Computed values

1. clean Si(001)-2×1, strained by +3.0% in its plane, reaction Ge (second layer) + Si (top layer) → Ge (top layer) + Si (second layer) (direct exchange between the top two layers; the two bonded atoms swap places directly, with no adatom or vacancy to help), 2.51 nm² cell: transition-state theory on HSE06-D3(BJ)//r2SCAN+rVV10 (remark: not checked against measurements; a bare dimer is flat rather than buckled in some state; a higher saddle may lie on the way; a structure isn't fully relaxed; its electronic state is in doubt; on this stretched face a flat dimer may be lower; other bonds change too) log10 k (k in s⁻¹) at 400 °C -0.2, log10 k (k in s⁻¹) at 600 °C 2.9, log10 k (k in s⁻¹) at 800 °C 4.9, log10 k (k in s⁻¹) at 1000 °C 6.2
2. InAs (indium arsenide) [F-43m], perfect dislocation with an angle of 60° between Burgers vector and line direction, Burgers vector 1/2⟨110⟩, line along ⟨110⟩, glide plane (111), core structure: glide set, with a 5/7 ring and a single period, dipole array with cores 21 Å apart: r²SCAN (remark: not checked against measurements; the cell has little or no gap, so it may not be converged) shortest In-As bond length at the As core 2.58 Å, longest In–As bond length in the As dislocation core 2.82 Å, As-As bond length at the As core 2.46 Å
3. Cl at the Σ3 (112)[1-10] symmetric tilt grain boundary of bcc Mo, replacing the least crowded molybdenum atom, one solute atom for every 0.73 nm²: r²SCAN (remark: this method missed its lab check) E_seg relative to a substitutional site in bulk Mo (negative if bound) -0.32 eV
4. gaseous GeMe2Br2, name: dibromodimethylgermane: ωB97M-V without VV10//ωB97X-D3(BJ) (remark: not checked against measurements) static electronic polarizability (αxx + αyy + αzz)/3 14.8 Å3
5. SiMe3(NHSiMe3) adsorbed on Ru(0001), with a quarter layer of O in hcp hollows (2×2), non-dissociative adsorption, θ = 0.99 nm⁻²: r2SCAN+rVV10 sum of the net atomic Bader charges over the adsorbate 0.13 e, change in work function on adsorption (ΔΦ) -1.00 eV
6. the gas-phase ion-pair formation e⁻ + Ga(CH2Ph)Cl2 → Ga(CH2Ph)Cl⁺ + Cl⁻ + e⁻: ωB97M-V//ωB97X-D3(BJ) (remark: not checked against measurements) reaction threshold energy from thermochemistry at 0 K 7.47 eV
7. gaseous SiHEt2, name: diethylhydridosilicon: CCSD(T)//ωB97X-D3(BJ) (remark: not checked against measurements) vertical ionization energy 7.50 eV, AIE 6.54 eV, vertical first electron affinity 0.50 eV, anion VDE 1.56 eV
8. Ni3Sn [P63/mmc]: r2SCAN + SOC + Boltzmann transport (remark: the same calculation in r2SCAN missed its lab check) electron mean free path λ along a at 295 K, from the ρλ product and the phonon-limited resistivity 11.3 nm, phonon-limited electron mean free path at 295 K along the c axis, calculated as ρλ divided by the phonon-limited resistivity 10.7 nm, current-weighted electron mean free path along the a axis at 295 K 12.6 nm, current-weighted electron mean free path along the c axis at 295 K 12.0 nm
9. AlSb (aluminum antimonide), substitutional Ge impurity at the Al site, defect charge +1, concentration 1e20 cm⁻³, carrier-phonon scattering not included: r2SCAN + T-matrix and Boltzmann transport (remark: this method missed its lab check on dopants that give free carriers; the defect's scattering is probably a little low) κL (300 K, defect IFC perturbation only) 50.6 W/(m·K)
10. glassy HfSiO4, reaction Hf-O + NH3 → Hf-NH2 + H-O of one molecule with one Hf-O bond, at one 2.11 Å bond picked as typical, with the attacked Hf bonded to 6 O, and the leaving O to 1 Si and 2 Hf at angles of 92° and 135° to the bond, before the molecule comes: r2SCAN+rVV10 (remark: a learned potential made the glass) Bader effective charge of the Hf being attacked 2.69 e, net atomic charge of the leaving O from Bader analysis -1.49 e
11. a-InGaZnO4 (cooling rate 3 K/ps), O atom (bonded to 1 In, 1 Ga and 2 Zn at 1.89 to 2.16 Å), defect-free quenched configuration #4: HSE06 on r2SCAN geometries (remark: such values missed their lab check; a learned potential made the glass) ¹⁷O QCC (C_Q) -2.72 MHz
12. PdAl [P213], interstitial Pd: r2SCAN + defect scattering theory (remark: not checked against measurements) residual resistivity increase per at.% of defects, dilute limit 22.7 μΩ cm per at.%
13. wurtzite CoO(0001) with 5.7 bridging OH per nm² (a model of cobalt's native oxide) versus amorphous SiO2 with 4.1 OH per nm², initial uptake of tricarbonyl(trimethylenemethane)ruthenium after the inhibitor acetylacetone (enol) (100 Pa; a full layer wherever it stays), 10 Pa precursor partial pressure: transition-state theory on optB88-vdW//r2SCAN+rVV10 (no better than guessing on published processes) (remark: r2SCAN+rVV10 missed its lab check on sticking probabilities; first steps on ideal surfaces, not a film's selectivity; one patch of a glass that a learned potential made; the limits are for a further step that takes 1 s or no time; the reference surface relaxed to a lower form; the slab has a lower form; this approach missed its lab check on selectivity; this method nearly closes the oxide's gap; uptake on oxidised Co is rough) lower limit of log10 of the uptake rate on oxidised Co over that on SiO2 at 250 °C -16.2, lower limit of log10 of the uptake rate on oxidised Co over that on SiO2 at 350 °C -12.9, upper bound on log10(rox-Co/r_SiO2) at 250 °C -14.0, upper bound on log10(rox-Co/r_SiO2) at 350 °C -9.0
14. alpha-alumina, defect pair of a substitutional C impurity at the O site and a missing O atom, charge +2, atom: C with 1 O at 1.75 Å and 3 Al at 1.96 to 2.13 Å, part of the defect: HSE06 ΔSCF on r2SCAN geometries (remark: such values missed their lab check) C 1s core-level shift with respect to C_Al in the +1 charge state -7.49 eV
15. Cu (111), bare, reaction [C2H3O2]* + AlMe2(OiPr) → Me* + [C2H3O2]AlMe(OiPr)* (AlMe2(OiPr) = isopropoxodimethylaluminium) at a full inhibitor layer of acetic acid (bound by AcOH → C2H3O2* + ½ H2; 6.7 per nm²), less one molecule per cell,, surface cell area 1.48 nm², p = 10 Pa: transition-state theory on rev-vdW-DF2//r2SCAN+rVV10 (remark: not checked against measurements; with estimated vibrations) Arrhenius Ea of the reaction from the adsorbed state at 250 °C 0.62 eV, log10(k/s⁻¹) from the adsorbed state at 250 °C 7.1, log10 of the backward rate constant (s⁻¹) at 250 °C -1.5, log₁₀ of the forward reaction rate per surface site (s⁻¹) at 250 °C, back reaction ignored 1.9
16. amorphous SiO2 with 4.1 OH per 100 Å² of surface, reaction O-H* + Hf(MeCp)2Me(OMe) → O-Hf(MeCp)2Me* + MeOH (Hf(MeCp)2Me(OMe) = methoxo(methyl)bis(methylcyclopentadienyl)hafnium) at a full inhibitor layer of butylphosphonic acid (bound by BuPO3H2 + OH* → PC4H10O3* + H2O; 3.4 per nm²), less one molecule per cell,, surface cell area 1.45 nm², p = 10 Pa: transition-state theory on optB88-vdW//r2SCAN+rVV10 (remark: not checked against measurements; a spectator ligand has slipped on or left its metal; from a constrained structure, not a true saddle; one patch of a glass that a learned potential made; the separated products may be too high; the slab has a lower form; with estimated vibrations) log10 of the net turnover frequency in s⁻¹ at 150 °C, neglecting competing reactions -7.9, log10 of the net turnover frequency in s⁻¹ at 250 °C, neglecting competing reactions -7.2, log10 of the net turnover frequency in s⁻¹ at 350 °C, neglecting competing reactions -6.8
17. the product complex of the gas-phase abstraction SiHCl3 + NH2 → SiCl3 + NH3, doublet: PBE0-D3(BJ)//ωB97X-D3(BJ) (remark: not checked against measurements) enthalpy at 298 K with respect to the infinitely separated reactants -106.7 kJ/mol
18. monoclinic zirconia, defect pair of F in an interstitial position and H in an interstitial position, charge +1, spin 1/2, about C1 symmetry, nucleus: Zr with 7 O at 2.06 to 2.27 Å, 3.06 Å from the atom with the most spin: HSE (remark: the isotropic part is numerically unsure by about 3 MHz; the isotropic part lacks core polarization) ⁹¹Zr isotropic hyperfine coupling constant 4.04 MHz
19. Si(001)–SiO2 interface model 2, Si atom (bonded to 3 O at 1.62 to 1.64 Å and 1 Si at 2.53 Å; 1.2 Å from the defect's centre; 3.2 Å into the amorphous SiO2 from the interface) at an O vacancy (charge 0; 2.5 Å into the amorphous SiO2 from the interface) in a stack: HSE06 ΔSCF (remark: atoms' shifts narrowly missed their lab check; one small model of the interface; the frozen core made Si's shifts 12% too large in test molecules; includes this model's interface dipole) Si 2p XPS chemical shift from the mean binding energy inside the defect-free silicon 3.33 eV
20. IrO2 (iridium oxide) [P42/mnm], ruthenium impurity atoms dissolved, rich limits from the elemental reference phases or the onset of spontaneous vacancy formation, neglecting secondary compound phases: optB86b-vdW on r2SCAN geometries (remark: not checked against measurements) equilibrium activation energy for diffusion by the interstitial mechanism, relative to its most stable site (Ir-rich limit) 5.68 eV, equilibrium activation energy for diffusion by the interstitial mechanism, relative to its most stable site (O-rich limit) 8.52 eV
21. a-GaZnO (Ga:Zn = 2:1), O atom (bonded to 3 Ga; 3.86 Å from the defect) at interstitial H (charge +1; as a hydroxyl; nearest metals Ga at 2.4 Å, Zn at 2.5 Å, Zn at 2.5 Å, Ga at 2.7 Å and Ga at 2.8 Å): r²SCAN (remark: such values missed their lab check; a learned potential made the glass) ¹⁷O QCC (C_Q) 5.38 MHz, EFG asymmetry parameter η 0.49
22. clean Si(111)-2×2 with adatoms, gain peak (mostly the antisymmetric Si-H stretch of SiH3 bonded to Si) in the infrared difference spectrum (after less before, reacting groups only, field normal to the surface, 20 cm-1 line width) of the step Si2H6(g) → Si2H5* + H* (at an adatom and the nearest rest atom (bare Si and bare Si)), 1.5 nm² supercell: r2SCAN+rVV10 (remark: not checked against measurements; this method's intensities are noisy on Si and Ge, and weak ones by twofold or more; the product may have lower forms) ΔIIR gained per cell (equal-height single line) 61 km/mol
23. gas-phase dissociative ionization e⁻ + Ti(OiPr) → Ti + OiPr⁺ (rearranged) + 2 e⁻: CCSD(T)//ωB97X-D3(BJ) (remark: not checked against measurements; a ground state's spin is unsure) reaction threshold energy from thermochemistry at 0 K 9.67 eV
24. bare CoSi2(111), ending in a Si-Co-Si trilayer, C atom (in C6H18N3Si; bonded to 3 H and N; one of 6 alike) of reacted SiH(NMe2)3 (split into C6H18N3Si (on Co and Si) and H (on Co)), coverage 0.91 per nm²: r2SCAN+rVV10 (remark: other products may be lower) C-H bond distance 1.09 Å, C-N bond distance 1.48 Å, Δz above the uppermost heavy atom of the adsorbate-free surface 2.7 Å